According to r²SCAN + spin-orbit coupling, conduction-band electrons in Ag4CdSi2S7 (space group #9) has a S at carrier concentration 1e+18 cm⁻³ and T = 300 K of -311 uV/K, a S at carrier concentration 1e+19 cm⁻³ and T = 300 K of -134 uV/K and a S at carrier concentration 1e+20 cm⁻³ and T = 300 K of -36 uV/K. According to HSE06 + spin-orbit coupling, conduction-band electrons in Ba3Rh(CN)3 (space group #176) has a S at carrier concentration 1e+18 cm⁻³ and T = 300 K of -461 uV/K, a S at carrier concentration 1e+19 cm⁻³ and T = 300 K of -267 uV/K, a S at carrier concentration 1e+20 cm⁻³ and T = 300 K of -102 uV/K and a S at carrier concentration 1e+21 cm⁻³ and T = 300 K of -19 uV/K. According to r²SCAN + spin-orbit coupling, holes in Be2TeSe (space group #115) has a S at carrier concentration 1e+18 cm⁻³ and T = 300 K of 372 uV/K, a S at carrier concentration 1e+19 cm⁻³ and T = 300 K of 193 uV/K, a S at carrier concentration 1e+20 cm⁻³ and T = 300 K of 93 uV/K and a S at carrier concentration 1e+21 cm⁻³ and T = 300 K of 34 uV/K. According to r²SCAN + spin-orbit coupling, holes in Hg3SiS2F6 (space group #164) has a S at carrier concentration 1e+18 cm⁻³ and T = 300 K of 743 uV/K, a S at carrier concentration 1e+19 cm⁻³ and T = 300 K of 544 uV/K, a S at carrier concentration 1e+20 cm⁻³ and T = 300 K of 347 uV/K and a S at carrier concentration 1e+21 cm⁻³ and T = 300 K of 155 uV/K. According to HSE06 + spin-orbit coupling, conduction-band electrons in orthorhombic KSCN has a S at carrier concentration 1e+18 cm⁻³ and T = 300 K of -545 uV/K, a S at carrier concentration 1e+19 cm⁻³ and T = 300 K of -349 uV/K, a S at carrier concentration 1e+20 cm⁻³ and T = 300 K of -169 uV/K and a S at carrier concentration 1e+21 cm⁻³ and T = 300 K of -61 uV/K. At the HSE06 + spin-orbit coupling level, conduction-band electrons in Mg2SiO4 (space group #164) shows a S at carrier concentration 1e+18 cm⁻³ and T = 300 K of -380 uV/K, a S at carrier concentration 1e+19 cm⁻³ and T = 300 K of -192 uV/K and a S at carrier concentration 1e+20 cm⁻³ and T = 300 K of -58 uV/K. At the HSE06 + spin-orbit coupling level, conduction-band electrons in Ag2Hf(BO3)2 (space group #12) shows a S at carrier concentration 1e+18 cm⁻³ and T = 300 K of -388 uV/K, a S at carrier concentration 1e+19 cm⁻³ and T = 300 K of -198 uV/K and a S at carrier concentration 1e+20 cm⁻³ and T = 300 K of -61 uV/K. According to HSE06 + spin-orbit coupling, holes in Mg2TaN3 (space group #36) has a S at carrier concentration 1e+18 cm⁻³ and T = 300 K of 686 uV/K, a S at carrier concentration 1e+19 cm⁻³ and T = 300 K of 488 uV/K, a S at carrier concentration 1e+20 cm⁻³ and T = 300 K of 292 uV/K and a S at carrier concentration 1e+21 cm⁻³ and T = 300 K of 117 uV/K.